Formula	Symmetry	System	Theory	WF [eV]
ordered Ge2.5Si1.5C	Imm2	(010) face, 5.4 Å film	HISS	4.84
LaPdGe2Si	I4mm	(100) face, 4.4 Å film	r2SCAN+D3(BJ)-ATM	4.23
Zr2Si	P-62m	(10-10) face, 19.0 Å film	rMS-RPBEl	3.39
Sr4RhAg	C2/c	(010) face, 14.4 Å film	N12	2.31
Pd2Au3CuSn6	P-3m1	(10-10) face, 3.6 Å film	DFT (r2SCAN)	4.53
MgLaZn2In	I-4m2	(100) surface, 8.8 Å film	DFT (PBEsol)	3.68
BaMgPdAl	R3m	(11-20) surface, 8.9 Å film	r2SCAN+SOC	2.92
MnAsS4	-	Si incorporated on the As sublattice in a sheet, 1 in 6	HISS	5.81